Calculations on Sm3Fe4ThO12 (R3) with HSE06 yield a formation energy of -2.72 eV per atom.
Calculations on Fe4O5(OH)3 (P1) with r²SCAN+rVV10 yield a formation energy of -1.43 eV per atom.
With r²SCAN+U, we obtain for Fe4B6O13 (P1) a formation energy of -2.20 eV per atom.
Calculations on NbRh2Be (P4/mmm) with r²SCAN yield a formation energy of -0.56 eV per atom.
With r²SCAN+U, we obtain for YbVO3 (Pnma) a formation energy of -3.10 eV per atom.
Calculations on VNi3B5 (Cmcm) with r²SCAN yield a formation energy of -0.42 eV per atom.
Calculations on Rb2AgNbSe4 (Fddd) with PBE yield a formation energy of -0.95 eV per atom.
Calculations on TiMnFe4Si2 (P4/mmm) with PBE yield a formation energy of -0.50 eV per atom.
Calculations on Be2PdS3 (P-4m2) with HSEsol yield a formation energy of -1.00 eV per atom.
With r²SCAN, we obtain for Ra2FeGeO6 (P21) a formation energy of -2.25 eV per atom.
Calculations on Mg3TeO6 (R-3) with r²SCAN yield a formation energy of -2.34 eV per atom.
Calculations on TmNiB2 (Pnma) with PBE yield a formation energy of -0.52 eV per atom.
Experiment gives ScBr3 (R-3) a formation enthalpy of -743.1 kJ/mol, or -1.925 eV/atom (298 K). Calculations on ScBr3 (R-3) with r²SCAN+D4 yield a formation energy of -1.97 eV per atom.
With r²SCAN, we obtain for LaCoRu2B2 (Cmmm) a formation energy of -0.40 eV per atom.
As measured, H3PO2 (phase not stated) has a formation enthalpy of -604.6 kJ/mol, or -1.044 eV/atom (298 K). Calculations on H3PO2 (Cmc21) with r²SCAN+rVV10 yield a formation energy of -1.00 eV per atom.
Calculations on Fe3V3O10 (P-1) with r²SCAN+U yield a formation energy of -2.10 eV per atom.